DFT results

Cs₂LiCrI₆ (P3̄m1, no. 164), neutral oxygen interstitial, 30-atom cell
functional: DD-r2SCANH
theoretical largest gap near EF: 2.770 eV
theoretical E_LUMO − E_HOMO: 2.770 eV
net spin magnetisation per cell: 11 Bohr magnetons
maximum local spin moment: 3.348 Bohr magnetons

cubic pyrochlore Ca₂Nb₂O₇, potassium at the calcium position, 1 in 8
functional: HSE06
theoretical largest gap near EF: 1.948 eV
theoretical E_LUMO − E_HOMO: 0.442 eV
net spin magnetisation per cell: 1 Bohr magnetons
maximum local spin moment: 0.470 Bohr magnetons
lab value: undoped Ca2Nb2O7 (phase not stated): band gap = 4.3 eV (powder)